Compound & Symmetry & Theory & Remark & Formation energy [eV/atom] \\
\hline
MoRh2 & Immm & HSE06 & - & -0.22 \\
KLiBeTe$_{2}$ & P3m1 & LAK & - & -0.77 \\
H$_{2}$I$_{3}$ & Fdd2 & rVV10 & - & -0.24 \\
Ge$_{3}$Si$_{6}$C & R3m & PBEsol & - & 0.22 \\
Ga$_{3}$AlN$_{2}$P$_{2}$ & Cmm2 & PBEsol+D3(BJ) & doubtful: it includes the strain energy of another functional's geometry & -0.37 \\
TlNbO$_{4}$ & P2/c & r2SCAN & - & -2.04 \\
Mg$_{2}$Pt$_{3}$Zn$_{3}$ & Amm2 & LDA & doubtful: it includes the strain energy of another functional's geometry & -0.61 \\
BaSr$_{2}$GaO & P4/mmm & PBEsol & - & -1.24 \\
Nb2Co5Ni & Cmmm & r2SCAN & - & -0.01 \\
K$_{2}$AuI & Fm$\bar{3}$m & PBEsol & - & -0.82 \\
La$_{3}$YNi$_{4}$ & Cm & PBEsol & - & -0.32 \\
NbAg$_{3}$Au & Cm & r2SCAN+SOC & - & 0.19 \\